First-principles data

Br lattice diffusion in face-centred cubic Rh by r²SCAN (remark: this method missed its lab check) => diffusion barrier of the Br_RhV_Rh pair 2.19 eV